{"formula": "Cd₄PbS₃Te₂", "sg": "#8", "xc": "MACE-MPA-0 (machine-learned potential)", "formation energy per atom [eV atom⁻¹]": -0.5}
{"formula": "intermetallic CrCo₅", "sg": "#189", "xc": "r²SCAN", "remark": "doubtful", "formation energy per atom [eV atom⁻¹]": 0.1}
{"formula": "intermetallic NbPtAg₃Pd", "sg": "#12", "xc": "r2SCAN-L", "remark": "doubtful: it includes the strain energy of another functional's geometry", "formation energy per atom [eV atom⁻¹]": 0.0}
{"formula": "intermetallic Zr₃Co₂Cu", "sg": "#123", "xc": "MS0", "remark": "doubtful: it includes the strain energy of another functional's geometry", "formation energy per atom [eV atom⁻¹]": -0.2}
{"formula": "Ba₃Au₂Zn₂P₄ (barium gold zinc phosphide)", "sg": "#164", "xc": "MACE-MPA-0 (machine-learned potential)", "formation energy per atom [eV atom⁻¹]": -0.8}
{"formula": "intermetallic Mg₃Y₃PtCu₂", "sg": "#189", "xc": "GGA-PBEsol", "formation energy per atom [eV atom⁻¹]": -0.4}
{"formula": "MgZrN₂ (magnesium zirconium nitride)", "sg": "#141", "xc": "HSE", "remark": "doubtful: it includes the strain energy of another functional's geometry", "formation energy per atom [eV atom⁻¹]": -1.5}
{"formula": "intermetallic VCrRh₁₀", "sg": "#44", "xc": "SevenNet-0 (machine-learned potential)", "formation energy per atom [eV atom⁻¹]": -0.1}